Compound  Case  Theory  Remark  ¹¹⁵In quadrupole coupling C_Q (eQV_zz/h) [MHz]
amorphous In-Zn oxide (In:Zn = 2:1)  In atom (bonded to 6 O; 3.34 Å from the defect) at interstitial H (charge -1; as H on metal; nearest metals In at 1.7 Å, Zn at 1.8 Å, In at 2.1 Å, In at 3.3 Å and In at 3.4 Å)  LAK on r²SCAN geometries  such values missed their lab check, which had only other elements; a learned potential made the glass; usually not the lowest form at this charge  161
a-In–Ga–Zn–O with cation ratio In:Ga:Zn = 10:1:1  In atom (bonded to 5 O at 2.08 to 2.21 Å), pristine, quenched model 7  LAK on r²SCAN geometries  such values missed their lab check, which had only other elements; a learned potential made the glass  -182
amorphous In-Zn oxide (In:Zn = 1:1)  In atom (bonded to 5 O and 1 H; to 6 O without the defect; 2.13 Å from the defect) at an O vacancy holding one H (charge +1; as H on metal; the missing O was bonded to 2 In and 2 Zn; nearest metals Zn at 1.9 Å, In at 2.1 Å, In at 2.2 Å, Zn at 2.3 Å and Zn at 3.0 Å)  LAK on r²SCAN geometries  such values missed their lab check, which had only other elements; a learned potential made the glass; the sign means little, as η is near 1  143
glassy In2O3  In atom (bonded to 5 O; 3.64 Å from the defect) at an O vacancy holding one H (charge +1; as H on metal; the missing O was bonded to 4 In; nearest metals In at 2.0 Å, In at 2.1 Å, In at 2.2 Å, In at 2.9 Å and In at 3.5 Å)  HSE06 on r²SCAN geometries  such values missed their lab check, which had only other elements; a learned potential made the glass  -108